Computed values

Compound, System, Functional, Remark, Result
α-cristobalite SiO2(101) with single silanols (one OH per surface Si) at 4.9 per nm², "reaction Al-O-H* + HfCl4 → Al-O-HfCl3* + HCl (next cycle's ligand exchange; following O-H* + AlMe3 → O-AlMe2* + CH4 and then O-AlMe2* + H2O → O-AlMe(OH)* + CH4 and then O-AlMe(OH)* + H2O → O-Al(OH)2* + CH4; the grafted Al is bonded to one O and one OH of the surface), 1.63 nm² supercell", rev-vdW-DF2//r2SCAN+rVV10, r2SCAN+rVV10 missed its lab check on barriers, "activation barrier from the adsorbed state 1.01 eV; transition state energy with respect to the isolated reactants -0.50 eV; reverse activation energy from the adsorbed products 0.01 eV; energetic span of the reaction path, desorption included (largest rise from any state to a later one) 1.21 eV"
otherwise Br-covered Si(001)-2×1, "reaction Ge2H6(g) → GeH3* + GeH3* (dissociative adsorption) at the two atoms of one dimer (bare Si and bare Si), 2.36 nm² cell", HSE06-D3(BJ)//r2SCAN+rVV10 with a ωB97M-V cluster correction, r2SCAN+rVV10 missed its lab check on barriers; a lower path may exist, activation barrier from the adsorbed state 0.58 eV; transition state energy with respect to the isolated reactants -0.26 eV; reverse barrier 2.41 eV; effective energy barrier (largest climb from any state to any later state on the path) 0.58 eV
clean Si(001)-(2×1) with a single subsurface Ge dopant atom just under the site, "reaction Si2H6(g) → Si2H5* + H* (dissociative adsorption) at the two atoms of one dimer (bare Si and bare Si), 2.36 nm² supercell", RPBE//r2SCAN+rVV10, r2SCAN+rVV10 missed its lab check on barriers, activation barrier from the adsorbed state 0.16 eV; transition state energy with respect to the isolated reactants 0.30 eV; reverse barrier 1.91 eV; effective energy barrier (largest climb from any state to any later state on the path) 0.30 eV